Computed values

1. clean Al(111), ordered monolayer of the phosphonic acid C10H6F17O3P (R-PO(OH)2 → RPO3* + H2, R = 1H,1H,2H,2H-perfluorodecyl), 3.63 × 10¹⁴ molecules/cm², 1 per cell: BEEF-vdW on rev-vdW-DF2 geometries (remark: not checked against measurements; a thicker slab binds a little more weakly) reaction energy per molecule (from the uncoated surface and the gas, negative if favourable) -3.85 eV